1. Mo thermal ALD on the Mo(110) surface with Mo(acac)3 as the precursor and HCHO as the co-reactant, doses: 10 Pa for 2 s then 100 Pa for 10 s, with 5 s purges, acac: acetylacetonate: a mean-field microkinetic model on optB88-vdW//rev-vdW-DF2 (worse than guessing on published processes) (remark: this model missed its lab check; the precursor already loosens a ligand as it lands; the model has no sink for the precursor's carbon, so any that stays limits growth; saturation is unsure, as dense layers rebuild the surface; no growth of Mo, with solid C favoured; that may be false, as this functional puts deposition too far uphill) net Mo growth per cycle (100 °C) 0.00 atoms/nm², net Mo growth per cycle (200 °C) 0.00 atoms/nm², net Mo growth per cycle (300 °C) 0.00 atoms/nm², net Mo growth per cycle (400 °C) 0.00 atoms/nm²